r²SCAN predicts that Sr5NiPd2Zn2 in Cmcm has a shear modulus of 17 GPa and a Young's modulus of 43 GPa.